DFT results

Sn substitution at Mo paired with a neighbouring H adatom, free-standing 2D 2H-MoS2; HSE06 (remark: the spin is unsure; such sites, shapes and spins missed their lab check); total spin moment, charge state +1 2 μ_B
oxygen vacancy near the HfO2/GaN(0001) interface, depth 1.9 Å in a-HfO2 from interface 2 with the N face (000-1) of GaN, site with 2 Hf neighbours; HSE06 (remark: one site in one model); net magnetic moment (spin only) in charge state -1 1 μ_B; nearest Hf–Hf spacing across the vacancy for q = -1 2.96 Å; largest Hirshfeld atomic magnetic moment, on Hf, in charge state -1 0.38 μ_B